DFT results

We ran PBE+D3(BJ) on Mo-site Sc in molybdenite (molybdenum(IV) sulfide) (P6$_3$/mmc, No. 194) (1 out of 8) (remark: doubtful: the moment doesn't fit the electron count, so bands are partly filled on this k-mesh) and found that its net spin moment of the cell is 1.155 μB and its largest spin moment on one atom is 0.219 μB.